Formula  Space group  Theory  Remark  ΔE_mix vs. Cm Ga4Al2N4SbP and Cm Ga4In2N4SbP [meV atom⁻¹]
InAlGa4N4SbP  Cm, monoclinic  DFT-PBEsol  doubtful: the cell and its end members may not have kept one structure  39.90